{"compound": "bare monoclinic-phase HfO2 (-111) substrate", "system": "surface Hf atom (bonded to 6 O, and to S of the adsorbate; 1.1 Å below the adsorbate-free surface's top heavy atom) beside intact adsorbed H2S, adsorbed at a surface density of 0.76 × 10¹⁴ per cm²", "method": "r2SCAN ΔSCF on r2SCAN+rVV10 geometries", "remark": "its lab check passed, but had no case like this; at best metastable, as a reacted form is lower; less sure for a transition metal in a compound", "Hf 4f7/2 binding energy shift relative to the substrate peak [eV]": 0.23, "Hf 4f7/2 CLS in the initial-state approximation, relative to the substrate peak [eV]": 0.20, "core-hole screening contribution to the Hf 4f7/2 BE shift relative to the substrate signal [eV]": 0.03}